DFT results

HSE06 on r2SCAN geometries predicts that an In atom (bonded to 5 O; 3.69 Å from the defect) at an O vacancy (charge +2; the missing O was bonded to 1 In, 1 Ga and 2 Zn; nearest metals Ga at 1.9 Å, In at 2.1 Å, Zn at 2.5 Å, Zn at 2.5 Å and In at 3.7 Å) in a-InGaZnO4 (cooling rate 3 K/ps) (remark: such values missed their lab check, which had only other elements; a learned potential made the glass) has a C_Q (e²qQ/h) of ¹¹⁵In of 335 MHz.